formula & symmetry & theory & harmonic mean of the directional hole effective masses [m_0] & median optical transition energy E_med [eV] \\
\hline
In5GaP3Sb3 & Pmm2 & TASK & 0.108 & 4.332 \\